Simulation summary

We ran DFT-PBEsol on wurtzite-structure AlN containing 25 at.% calcium and 25 at.% hafnium relative to total cations (0 GPa, Al24Ca12Hf12N48 quasirandom supercell, single configuration) and found that its stiffened longitudinal acoustic velocity along c is 5.98 km/s.

We ran DFT (LDA) on wurtzite-structure GaN with 33.3% of its cation sites occupied by La (film orientation (0001), +2% biaxial strain, Ga32La16N48 simulation cell, one quasi-random structure) (remark: not checked against measurements) and found that its stiffened longitudinal acoustic velocity along c is 5.61 km/s.